First-principles data

LDA (VWN) gives Al₂YInN₄ (P3m1) a reciprocal of the direction-averaged inverse hole effective mass of 0.479 m₀.

GGA-PBEsol gives Al₇PAs₆ (R3m) an atomic volume of 22.6 Å3/atom.

r²SCAN predicts that HfAu2 (I4/mmm) (at 9 GPa) (remark: without LO-TO splitting) has a highest-frequency Γ mode without LO–TO splitting of 161 cm⁻¹.

GGA-PBEsol gives PtAgCu₄Co₂ (Pmm2) a total magnetic moment per atom of 0.46 Bohr magnetons per atom.